Calculated properties

Fe4N (space group No. 221) (at the lattice parameters of V4N) was studied in GGA-PBE, where its total magnetic moment per atom equals 2.12 μB/atom. In the lab, unstrained Fe4N (γ', Pm-3m) shows a saturation moment per atom of 1.8 μB (0 K). Within HSE06@PBE, ordered In0.5Al0.5As (space group No. 31) (at the lattice parameters of GaAlAs2) is found to have a calculated bandgap of 1.63 eV.